LAK on r2SCAN geometries gives an In atom (neighbours O at 2.11, 2.17, 2.23, 2.27 and 2.35 Å; H at 1.85 Å; nearest metal Ga at 3.06 Å; 1.85 Å from the defect) at interstitial H (charge -1; as H on metal; nearest metals In at 1.8 Å, In at 2.0 Å, Ga at 2.7 Å, Ga at 2.9 Å and Ga at 3.0 Å) in amorphous oxide of In and Ga in the atomic ratio 1:2 (remark: such values missed their lab check, which had only other elements; a learned potential made the glass; usually not the lowest form at this charge) a quadrupole coupling C_Q of ¹¹⁵In of 275 MHz and a field-gradient asymmetry η of 0.69.

rev-vdW-DF2 gives AlH(CH₃)₂* → AlH(CH₃)* + CH₃* on the Al/Co-terminated CoAl(110) surface with 14.3 preadsorbed Al atoms/nm² (supercell area of 0.91 nm²) (remark: this method puts whole depositions too far uphill; it may split as it lands) a reaction energy (each species adsorbed separately) of -0.27 eV.

HSE06 predicts that a Si dangling bond (backed by three Si) near the interface of HfSiO4 on Si(001) (0.6 Å into the Si from interface 1, the upper (001) face of Si against HfSiO4, total charge -1, reaction: Si-H + H in a bond of the channel → bare Si + H2) (remark: one path at one site in one model; the bonds that change differ from those named; an end point may not be fully relaxed; this method missed its lab check) has a forward barrier of 0.92 eV, a reverse barrier of 0.91 eV and a reaction energy (final less initial state) of 0.02 eV.

harmonic transition-state theory on RPBE//rev-vdW-DF2 gives the reaction Ti(C2H5)CpCl2* → TiCpCl2* + C2H5* on Al-terminated γ-TiAl(110) (remark: may include the slab's own magnetism; the program warned about an electronic state) a log10 of the forward rate constant in s⁻¹ (200 °C) of 7.9, a log10 of the forward rate constant in s⁻¹ (300 °C) of 9.0, a log10 of the forward rate constant in s⁻¹ (400 °C) of 9.7 and a log10 of the backward rate constant in s⁻¹ (300 °C, per site at unit coverages) of -0.1.

CCSD(T)//ωB97X-D3(BJ) predicts that the gas-phase dissociative ionization e⁻ + HfCl2(OiPr) → HfCl2 + OiPr⁺ (rearranged) + 2 e⁻ (remark: not checked against measurements; spin-contaminated) has a thermochemical threshold energy at 0 K of 11.05 eV.

rev-vdW-DF2 predicts that the reaction Al(CH3)3* → Al(CH3)2* + CH3* on Al/Ni-terminated NiAl(110) precovered with 2.4 dmap per nm² (1.64 nm² cell, dmap: 1-dimethylamino-2-propoxide) (remark: the layer has a lower arrangement that the search missed; the saddle has no imaginary mode on a rigid slab) has a Al-C distance in the transition state (breaking bond) of 2.90 Å, a net Bader charge on the adsorbate in the transition state of -0.16 e and a zero-point correction to the forward barrier of 0.02 eV.

r2SCAN gives an added Ir atom in CZr in #225 (on a C site, having kicked out the C atom) a Bader charge of Ir of -1.33 e, a magnetic moment of Ir of 0 μB, a relaxation volume of 23.2 Å³, a shortest Ir-C distance of 2.08 Å and a shortest Ir-Zr distance of 2.54 Å.

ωB97M-V//ωB97X-D3(BJ) gives the gas-phase ion-pair formation e⁻ + CoCp(C2Me2) → CoCp⁻ + MeC≡CMe⁺ + e⁻ (C2Me2: 2-butyne) (remark: not checked against measurements; a ground state's spin is unsure; a structure keeps a stray imaginary mode) a thermochemical threshold energy at 0 K of 10.47 eV.

LAK on r2SCAN geometries predicts that heavily germanium-doped BP (F-43m, 2.7×10²¹ dopant atoms/cm³ on 6.25% of the phosphorus sites) (periodically doped with neutral impurities, r2SCAN cell parameters from before doping, excluding SOC) (remark: not checked against measurements) has a dopant scattering potential for holes (rms matrix element times cell volume, between states 0.98 Å⁻¹ apart and 0.48 eV from the band edge) of 100 eV Å³.

optB88-vdW//rev-vdW-DF2 gives the elementary step Ir(CH₂CHCH₂)(CO)₃* + O* → Ir(CH₂CHCH₂)(CO)₂* + CO₂* on Ir(211) (remark: the same calculation in rev-vdW-DF2 missed its lab check) an activation barrier from the separately adsorbed reactants of 0.83 eV.

r2SCAN gives a Si dangling bond (backed by two O and one Si) with As in place of the Si near the interface of SiO2 on Si(001) (model 2) (0.9 Å into the amorphous SiO2 from interface 1) (remark: one site in one model; the defect moves or rebonds away from this site; not checked against measurements) a passivation reaction energy (negative if exothermic) exchanging atoms with grey As and Si (Fermi level at mid-gap of Si) of 2.44 eV.

r2SCAN predicts that an O atom (bonded to 1 In and 2 Zn; to 2 In and 2 Zn without the defect; 2.46 Å from the defect) at an O vacancy with one H 2.4 Å away (charge -1; as H on metal; the missing O was bonded to 2 In, 1 Ga and 1 Zn; the metals nearest to the vacant site are In at 1.5 Å, In at 1.8 Å, Zn at 2.6 Å, Ga at 2.9 Å and Zn at 3.7 Å) in amorphous multicomponent oxide with In, Ga and Zn cations in a mole ratio of 5:1:3 (remark: not checked against measurements; a learned potential made the glass; it may ionize in a larger cell; metals trap two of the electrons, and in HSE06 such forms are almost never as stable as charge +1; without the cell's charged background, about 0.2 eV higher per unit of positive charge; with the core hole its sign may differ) has an initial-state O 1s binding-energy shift (relative to its element's mean in the defect-free film) of -0.85 eV and an initial-state O 1s binding-energy shift (relative to the same atom without the defect) of -0.88 eV.

r2SCAN predicts that an O atom (bonded to 2 Ga and 1 Zn; 3.60 Å from the defect) at an O vacancy holding one H (charge +1; as H on metal; the missing O was bonded to 3 Ga; nearest metals Ga at 1.8 Å, Ga at 1.9 Å, Ga at 2.8 Å, Ga at 3.5 Å and Ga at 3.7 Å) in amorphous oxide of Ga and Zn in the atomic ratio 2:1 (remark: such values missed their lab check; a learned potential made the glass; includes a lasting rearrangement of the glass) has a quadrupole coupling C_Q of ¹⁷O of 4.89 MHz and a field-gradient asymmetry η of 0.42.

PBEsol on HSE06 geometries predicts that a pair made of a vanadium atom occupying a silicon lattice site and a magnesium atom occupying a silicon lattice site in 4H-CSi (4H polytype, charge +1, spin 1, on the hexagonal site of Si and the quasi-cubic site of Si, about Cs symmetry, nucleus: C with 4 Si at 1.88 to 1.90 Å, 2.9 Å from the atom with the most spin, mean of 2 alike) has an isotropic ¹³C hyperfine coupling a of 3.47 MHz, an axial ¹³C hyperfine coupling b (A∥ = a + 2b) of 3.02 MHz and a net spin on the atom (in its Voronoi cell) of 0.060 electrons.

r2SCAN on r2SCAN+rVV10 geometries predicts that a freestanding (1̄11)-oriented monoclinic Hf₀.₅Zr₀.₅O₂ (P21/c) thin film with a thickness of 6 cation layers (Hf and Zr in alternate planes, with 2 H2O taken up on each face, doped with 1 Ti for Hf per 44 Å² cell, dopants in the outermost cation layer at the face with the higher vacuum level before doping) (remark: not checked against measurements; sensitive to the arrangement of H) has a change on doping in the vacuum-level step (face with the higher vacuum level before doping minus face with the lower vacuum level before doping) of 0.12 eV.

r2SCAN gives an α-In₂Se₃-type monolayer of AlGaS₂Se with S-Al-Se-Ga-S stacking from the bottom (vs. polar structure (tetrahedral metal below), AbCaB phase with octahedral metals and centred middle anion, lattice fixed to that of the polar structure) (remark: not checked against measurements) an energy relative to the polar form of 98.69 meV per 5-atom cell.